crystal, space group, method, remark, magnetic moment per atom [μ_B/atom]
Co1 Cu1 Mg1 Ni1 Se4, "P3m1, No. 156", r2SCAN+rVV10, -, 0.32
Ag2 O6 Sn1 Ti1, "P2, No. 3", r2SCAN+rVV10, -, 0.00
Au3 Ba1 Ga1 S4, "P4/nmm, No. 129", r²SCAN, -, 0.00
AlWO4, I41md, r²SCAN, -, 0.00
Ba1 In2 Se5 Sr1, "Pna21, No. 33", r²SCAN, -, 0.00
MnFe3F12, C2/c, r2SCAN+U, -, 0.00
Fe3 Zn1, "Fm-3m, No. 225", r²SCAN, -, 1.98
Hg2 Po1 Te1, "Pbam, No. 55", r2SCAN+rVV10, -, 0.00
Ba1 Cr6 Ge1 Ni6 O18, "R-3, No. 148", HSE, -, 0.00
HoTi2Al, Cmcm, r²SCAN, 4f moments left out, 0.00
Au2 O3 Sb1, "Pnn2, No. 34", r2SCAN+rVV10, -, 0.00
Cu2 Ho1 O4, "C2/c, No. 15", HSE, 4f moments left out, 0.00
F4 Mn1 Zn1, "I41md, No. 109", r2SCAN+U, -, 0.00
Cu1 Fe1 Ga1 O5 Rh1, "P3m1, No. 156", r2SCAN+U+rVV10, -, 0.00
Ba1 Cu1, "P63/mmc, No. 194", r²SCAN, -, 0.00
CoSnF7, P-1, HSE06+D3, -, 0.00